Computed values

compound & space group & functional & low-frequency dielectric constant \\
\hline
Cs$_{2}$Ge$_{2}$S$_{4}$SeTe & P1 & GGA-PBEsol & 9.2 \\